bare Ir(111), surface Ir atom (bonded to H and 9 Ir; level with the adsorbate-free surface's top heavy atom; one of 3 alike) beside the adsorbed product of the step OMe* → H2C=O* + H* (earlier: OMe is adsorbed alone), coverage 0.98 per nm²
functional: PBEsol ΔSCF on r2SCAN+rVV10 geometries
remark: the product may have lower forms
E$_B$(Ir 4f7/2) (E$_F$ = 0, calibrated to one experimental line): 60.36 eV
ΔBE(Ir 4f7/2) vs. the substrate peak: -0.44 eV